{"formula": "NO adsorbed on CO-precovered Rh(111) with 9.9 CO per nm²", "case": "1.01 nm² surface supercell", "xc": "rev-vdW-DF2", "smallest bond length between N of the adsorbate and Rh of the surface [angstrom]": 2.06, "d_N–O of the adsorbed species [angstrom]": 1.20}